Formula, Space group, Case, Method, Remark, Volume per atom [A^3/atom]
SiGe, R3̄m, -1% biaxial strain in the (11-20) plane, GFN1-xTB (tight binding), -, 23
Pt2S2SeTe, C2/m, -0.5% uniaxial strain along [010], r2SCAN+D3(BJ), -, 22
TiCoMoAl, F4̄3m, -, revTPSS, doubtful: the cell isn't fully relaxed, 14
AgYSe₂, P3m1, -, DFT-PBEsol, -, 27
Sn₂GeSi₅, Cm, -, DFT-PBEsol, -, 24
AgCuIn, P3m1, -, SevenNet-l3i5 (machine-learned potential), -, 18
vacancy-ordered double perovskite Cs₂PdI₆, -, +1% uniaxial strain along [110], DFT-PBEsol, -, 39
TiSeTe, P3̄m1, -, DFT (LDA), -, 24